Calculated properties

r²SCAN predicts that CaHfRh4Si4 (P4/mmm, No. 123) (remark: metallic, and in good metals electrons carry most of the heat) has a B/G ratio of 1.81, a longitudinal wave velocity of 6.07 km s⁻¹, a transverse elastic wave velocity v_t of 3.42 km s⁻¹, an average sound velocity of 3.80 km s⁻¹, a Debye temperature T_D of 452 K and a glass limit of κ_lat of 1.1 W/(m·K).
r²SCAN gives CeScSi-type TbTiGe a distance between the nearest titanium and germanium atoms of 2.77 Å and a distance between the nearest terbium and germanium atoms of 2.98 Å.
r²SCAN gives Sr2PtZn2 (C2/m, No. 12) a Sr 4d contribution to N(E_F) in states per eV per Sr atom of 0.73, a Pt 5d contribution to N(E_F) in states per eV per Pt atom of 0.17 and a Zn 3d contribution to N(E_F) in states per eV per Zn atom of 0.007.
r²SCAN gives ScCoIn2 (Cmcm, No. 63) a formation energy per atom of -0.26 eV per atom.
r²SCAN gives Mg3Ag2 (I4/mmm) a ρλ along the worst axis of 11.0 ×10⁻¹⁶ Ω m².
r²SCAN predicts that CuMgTi(PO4)3 (R3c, No. 161) has a ΔE to next VB (same spin) of 0.04 eV.
r²SCAN predicts that RaGeN2 (Cmce, No. 64) has an energy offset between the first and second valence bands of 0.00 eV.
r²SCAN predicts that SrBeUN3 (P2_1/m, No. 11) has a magnetic moment of 0.00 μB/atom.